First-principles data

DFT-HSE06 predicts that a neutral In monovacancy (next to 3 As and 1 Sb) in ordered InAs$_{0.75}$Sb$_{0.25}$ in Pmm2, no. 25 (relative to the pure elements, supercell of 32 atoms) (remark: doubtful: it includes the strain energy of another functional's geometry) has a formation energy of 3.96 eV.